formula & symmetry & case & functional & energy of a vacancy of Pt with the RPA's correction [eV] \\
\hline
MoPt2 & Immm & neutral Pt vacancy & r2SCAN with the RPA's correction & 2.60 \\
Sr-Pt-Al compound SrPt$_3$Al$_2$ & P6/mmm & neutral point defect V$_{Pt}$ & r2SCAN with the RPA's correction & 2.53 \\
titanium platinum silicide (TiPt$_5$Si) & P4/mmm & neutral point defect V$_{Pt}$ & r2SCAN with the RPA's correction & 1.79 \\